formula	symmetry	functional	result
Cu5La4BaO12	P4/m	r2SCAN	volume 13.1 Å³/atom
Ga4MnBeSe8	P-4	r2SCAN	electron mass (in the ab plane) 0.37 m_e; electron mass (along c) 0.58 m_e
GaCuRhMg3Y3	P-6	r2SCAN	mean Bader charge (Y) 1.52 e; mean Bader charge (Mg) 1.30 e; mean Bader charge (Rh) -3.02 e; mean Bader charge (Cu) -3.03 e; mean Bader charge (Ga) -2.42 e
PdUSb2	P4/nmm	r2SCAN	largest spin moment within a sphere 2.47 μB
Ni2ZrLaGe2	P-3m1	r2SCAN	nearest neighbours (Ni–Ge) 2.43 Å; nearest neighbours (Zr–Ni) 2.73 Å; nearest neighbours (La–Ge) 3.20 Å
Ti2Ni3CuAl2	P3m1	r2SCAN	mean Bader charge (Ti) 1.46 e; mean Bader charge (Ni) -1.73 e; mean Bader charge (Cu) -1.22 e; mean Bader charge (Al) 1.74 e
Bi2Au9La	R-3m	r2SCAN	states at the Fermi level 0.39 per eV per atom
In5Mg	P4/mmm	r2SCAN	width of hyperbolic range 0.00 eV; mean interband ε2 from 800 to 2500 nm 82
C8H8CdN4S2	C2/c	r²SCAN+rVV10	field gradient Vzz (Cd) -4.37 ×10²¹ V/m²; field gradient's asymmetry (Cd) 0.35; field gradient Vzz (S) 21.1 ×10²¹ V/m²; field gradient's asymmetry (S) 0.26; quadrupole coupling size (S) 35.4 MHz; highest NQR line (S) 17.9 MHz
FeZrB4	Cmmm	r2SCAN	nearest neighbours (B–B) 1.69 Å; nearest neighbours (Fe–B) 2.17 Å; nearest neighbours (Zr–B) 2.51 Å
Au3BaGe	P4/nmm	r2SCAN	resistivity times mean free path along worst axis 21.5 ×10⁻¹⁶ Ω m²
PtPd2Co	P4/mmm	r2SCAN	quadrupole coupling size (Pd) 22.4 MHz; highest NQR line (Pd) 6.73 MHz
ZnPtCa4	C2/c	r2SCAN	unscreened plasma energy of free electrons 2.89 eV; least unscreened plasma energy over polarisations 2.53 eV; lowest plasmon 10.10 eV; plasmonic quality −ε1/ε2 at 633 nm 1.3; sunlight absorbed by an opaque piece 30 %; daylight through a 10 nm film 50 %
GaRuFeMn	Cm	r2SCAN	volume 13.2 Å³/atom
YAu6Zn6	Immm	r2SCAN	interband ε2 (0.5 eV) 151; interband ε2 (0.75 eV) 97; interband ε2 (1 eV) 54; interband ε2 (1.25 eV) 36; interband ε2 (1.5 eV) 23; interband ε2 (2 eV) 18
CdAc2K3O6	C2/m	r2SCAN	states at Fermi level with spin-orbit coupling 0.31 per eV per atom
Mo3K2CsF12	R-3m	r²SCAN+U	volume 18.8 Å³/atom
Ca3Pd2Pt7	R-3m	r2SCAN	interband ε2 (0.5 eV) 70; interband ε2 (0.75 eV) 49; interband ε2 (1 eV) 55; interband ε2 (1.25 eV) 36; interband ε2 (1.5 eV) 36; interband ε2 (2 eV) 22
NiMgCa6	R-3m	r2SCAN	reflectance (450 nm) 63 %; reflectance (550 nm) 68 %; reflectance (633 nm) 76 %; reflectance (650 nm) 77 %
YGeS	P4/nmm	HSE06	computed band gap 0.00 eV
Sc2PtSn2	C2/m	r2SCAN	volume 21.6 Å³/atom
Ni3Ga	Pm-3m	r2SCAN	unscreened plasma energy of free electrons 4.26 eV; lowest plasmon 17.91 eV; plasmonic quality −ε1/ε2 at 633 nm 0.50; sunlight absorbed by an opaque piece 33 %; daylight through a 10 nm film 19 %; mean interband ε2 from 800 to 2500 nm 55
Ga3CuZr2	P6_3/mmc	r2SCAN	unscreened plasma energy of free electrons 3.15 eV; least unscreened plasma energy over polarisations 2.87 eV; lowest plasmon 16.33 eV; sunlight absorbed by an opaque piece 46 %; daylight through a 10 nm film 20 %; width of hyperbolic range 0.00 eV
Pd3MgCa3	Cmcm	r2SCAN	elastic constant (C11) 87.7 GPa; elastic constant (C12) 43.5 GPa; elastic constant (C13) 43.9 GPa; elastic constant (C22) 77.0 GPa; elastic constant (C23) 42.3 GPa; elastic constant (C33) 84.1 GPa
PaCs2OCl5	I4mm	HSE06	computed least direct gap 5.26 eV; computed band gap with spin-orbit coupling 4.95 eV; computed least direct gap with spin-orbit coupling 4.96 eV
Rb2Bi(IO3)5	Aem2	r2SCAN	electron mass (along a) 1.2 m_e; electron mass (along c) 2.1 m_e; electron mass (along b) 5.0 m_e
La3OS2	P-3m1	r2SCAN	reflectance (450 nm) 19 %; reflectance (550 nm) 42 %; reflectance (633 nm) 68 %; reflectance (650 nm) 71 %
RbLuMnTe3	Cmcm	HSE06	computed least direct gap 2.36 eV; computed band gap with spin-orbit coupling 2.04 eV
Fe2TaSc2	Cmmm	r2SCAN	net moment 0.00 μB/atom
Rb2N3I	P4/mbm	r²SCAN+rVV10 shifted to the HSE06 gap	onset of direct absorption at 1 per μm 5.62 eV; computed onset above band gap 0.31 eV; onset of direct absorption at 10 per μm 5.88 eV; direct absorption at 589 nm 0.00 per μm; efficiency of an ideal solar cell 0.5 μm thick by direct absorption 0.0 %
BaSrLaWO6	P-1	r²SCAN+U	electron density of states mass 1.4 m_e; effective density of conduction states at 300 K 4.2e+19 per cm³; distance to the next conduction band of its spin 0.00 eV; distance to the conduction bottom of the other spin 0.29 eV; hole mass 5.5 m_e; hole density of states mass 4.4 m_e
MgC20N2F28	P-1	r²SCAN+SOC	valence spin splitting 0.00 meV; valence spin splitting coefficient α 0.00 eV Å; conduction spin splitting 0.00 meV; conduction spin splitting coefficient α 0.00 eV Å